Calculated properties

Formula; Space group; Case; Theory; Remark; Result
FeRuSrO6; P-31m; -; hybrid DFT (HSE06); "not the ground state; doubtful: it includes the strain energy of another functional's geometry"; formation energy -1.3 eV/atom
α-Y2Si2O7; -; +1% uniaxial strain along [001]; DFT (r2SCAN); without LO-TO splitting; highest zone-center phonon frequency 1038 cm-1
BaKSb; F-43m; -; CAM-B3LYP; -; volume 47 Å³/atom
Ag2MgSiTe4; I-42m; -1% uniaxial strain along [110]; N12; -; "hole mass (harmonic mean over directions) 0.243 m_e; energy relative to the unstrained cell 0.441 meV/atom; uniaxial stress, positive in tension -0.423 GPa"
ordered In0.5Ga0.5Te0.75S0.25; Cmcm; -; DFT (r2SCAN); -; energy relative to the Fmm2 order -1.115 meV/atom
LiYbAg2P2; P-3m1; -; PET-OMat-S (machine-learned potential); -; bulk modulus 79 GPa
RuCo2NiSi2; P3m1; -; HSE03; -; "density of states within about 0.2 eV of the Fermi level 0.264 states/eV per atom; spin polarisation near the Fermi level 28.32 %; largest spin moment on one atom 1.499 μB"
C14H12F4At2N2; P21/c; -; HSE06+D3; -; calculated band gap 4.2 eV